DFT results

According to r2SCAN, GaNbO3 (Pca21) has a cell volume per atom of 13.1 Å³ per atom. According to r2SCAN+U, rhombohedral CrTiO3 (R3c, #161) has a ρ_calc of 4.80 g/cm³ and an energy above the lowest-energy combination of other phases of 28 meV per atom. According to r2SCAN+rVV10, hexagonal GaSnO2 (P6_3/mmc, #194) has a formation energy from the elements of -1.40 eV/atom. At the r2SCAN+rVV10 level, NiHfS3 (R3c) shows a ρ_calc of 5.94 g/cm³, an energy above the lowest-energy combination of other phases of 93 meV per atom and an energy of cohesion of 5.36 eV/atom. According to r2SCAN, tetragonal Fe3CoAl4 (I4/mmm, #139) has a ρ_calc of 5.67 g/cm³, an energy above the lowest-energy combination of other phases of 34 meV per atom, an energy of cohesion of 4.42 eV/atom and a DOS(EF) of 0.20 per eV per atom. According to r2SCAN, PaMn2GaGe (I4mm) has a bulk modulus K of 89 GPa. According to the RPA on formation and cohesion (on r2SCAN's orbitals), monoclinic BaB3C2N (C2/c, #15) has an E_coh (RPA) of 5.99 eV/atom and a formation energy from exact exchange plus RPA correlation (EXX+RPA) of -0.63 eV/atom. According to r2SCAN, monoclinic Ca2GaSnN3 (C2/m, #12) has a calculated E_gap of 0.72 eV.